Computed values

Q: What does r²SCAN+U give for Fe2ScNbO6 (P1)?
A: The V/N is 11.4 Å^3/atom.

Task: estimate the r2SCAN meta-GGA result for W2MnB2 (#127).
Answer: formation energy -0.43 eV atom⁻¹

Q: What does scattering in proportion to the density of states in r²SCAN with spin-orbit coupling give for Ag2BaGeS4 (I-42m) (temperature: 300, doping: 20)?
A: The thermoelectric power for 10²⁰ electrons/cm³ at 300 K assuming a relaxation time inversely proportional to the density of states is -14 μV K⁻¹ and the thermoelectric power for 10²⁰ holes/cm³ at 300 K in the DOS scattering model is 46 μV K⁻¹.

Task: estimate the r2SCAN meta-GGA result for ordered Na0.5Li0.5F (#227).
Answer: magnetic moment per atom 0.00 μB/atom

Task: estimate the DFT (PBE) result for La3Ni2Zn6 (Immm).
Answer: computed band gap Eg 0.00 eV

Q: What does G0W0 with the Bethe-Salpeter equation (from r²SCAN) give for lithium metaborate (#33)?
A: The lowest G₀W₀-BSE excitation energy at Q = 0 is 10.59 eV and the computed exciton binding energy included in the optical gap is 1.40 eV.

Q: What does r²SCAN+rVV10 give for ReMn3H6 (#166)?
A: The formation energy is 0.07 eV atom⁻¹.

Q: What does r²SCAN+U give for Cu6CrO8 (#225)?
A: The V/N is 12.2 Å^3/atom.